Simulation summary

- orthorhombic CoSbS3 in Pnma, Sb_S center, site 4c at 0.5 0.25 0.6: HSE06 charge-state transition level (0/−) referenced to the VBM 0.52 eV, charge-state transition level (0/−) under the CBM 0.53 eV